DFT results

PET-OMat-S (machine-learned potential) predicts that intermetallic TiRu<sub>2</sub>RhAl<sub>2</sub> (Cmmm, orthorhombic) has a lowest zone-centre optic mode frequency (negative when imaginary) of 133.5 cm^-1.
GFN1-xTB (tight binding) gives intermetallic Ag<sub>7</sub>Sn (Fm-3m, cubic) (biaxially strained by +0.5% in the (111) plane) an energy relative to the unstrained structure of 0.533 meV/atom and a ⟨σ<sub>∥</sub>⟩ (tension positive) of 0.904 GPa.